Simulation summary

* ZrHf2S6 (#148), 2D sheet, 2 layers: HSE06@PBE theoretical bandgap energy 2.04 eV
* iridium, (001) surface, 9.6 Å film: PBE average DOS within approximately ±0.2 eV of the Fermi level 1.001 states/eV per atom
* In3La (#221), antimony-for-indium substitution, 4.17% Sb: LDA average DOS within approximately ±0.4 eV of the Fermi level 0.414 states/eV per atom
* rhombohedral Sb (R-3m), neutral O interstitial, 32-atom cell: PBEsol average DOS within approximately ±0.4 eV of the Fermi level 0.252 states/eV per atom
* FeB-type titanium monosilicide, (100) surface, 16.3 Å film: PW91 average DOS within approximately ±0.2 eV of the Fermi level 0.496 states/eV per atom
* ferroelectric orthorhombic hafnium(IV) oxide, (100) surface, 5.3 Å film: PW91 (remark: doubtful: it includes the strain energy of another functional's geometry) surface energy 1.25 J/m²
* Fe5Mn (#164): PET-OMat-S (machine-learned potential) formation enthalpy 0.04 eV per atom
* ordered GaAs0.25Sb0.75 (#38), neutral arsenic monovacancy, 32-atom cell: PBE+D3(BJ) theoretical gap between the highest occupied and lowest unoccupied levels 0.000 eV
* ordered In0.5Ga0.5P0.5As0.5 (#156), lead-for-indium substitution (next to 3 As and 1 P), 1 in 8: PBE (remark: doubtful: it includes the strain energy of another functional's geometry) substitutional energy 1.15 eV
* ordered InSb0.25P0.75 (#215): PBE compression modulus 51 GPa
* yttrium orthotantalate (#4), (100) surface, 5.1 Å film: HSE06@PBE electron affinity χ 3.21 eV
* GeBi2Sb2Te7 (P3m1), neutral Te-on-Bi antisite (site 2 of 2), 36-atom cell: rVV10 avg. 1NN radial relaxation around the defect (+ outward, − inward) -0.032 angstrom, maximum host-atom displacement 0.059 angstrom
* ordered In0.5Ga1.5O3 (#146): PBEsol maximum zone-centre phonon frequency ω_max of the modelled cell 650.1 cm-1
* ordered In0.5Ga0.5S0.5Se0.5 (#160), 2D sheet, 3 layers: PET-OMAD-S+D3(BJ) (machine-learned potential) energy of cleavage 0.50 J/m²
* CoNiSi4 (P4/mmm), Pt substituting for Ni, 1 in 4: PBE substitutional energy 0.15 eV
* CoTe (P63/mmc), (11-20) surface, 3.9 Å film: PBE average DOS within approximately ±0.4 eV of the Fermi level 0.878 states/eV per atom